First-principles data

Formula & System & Functional & Remark & Initial-state gallium 1s core-electron binding energy minus its mean value in the film without defects [eV] & ΔE_B(Ga 1s, initial state) with respect to the same site in the defect-free cell [eV] \\
\hline
InGaZnO4 in the amorphous phase & Ga atom (bonded to 4 O; 2.21 Å from the defect) at an O vacancy holding one H (charge -1; as H on metal; the missing O was bonded to 3 In and 1 Ga; nearest metals Ga at 1.5 Å, Zn at 1.9 Å, Ga at 2.2 Å, Zn at 3.2 Å and Ga at 3.3 Å) & DFT-r2SCAN & not checked against measurements; a learned potential made the glass; metals trap two of the electrons, and in HSE06 such forms are almost never as stable as charge +1; without the cell's charged background, about 0.2 eV higher per unit of positive charge; with the core hole its sign may differ & 0.06 & -0.03 \\